WC predicts that ScInS2 (R3m) has a theoretical lowest direct bandgap of 1.471 eV.
HSE06+D3(BJ) predicts that ε-indium monoselenide (P-6m2) (remark: doubtful: it includes the strain energy of another functional's geometry) has a total energy with respect to the R3m structure of -0.08 meV atom⁻¹.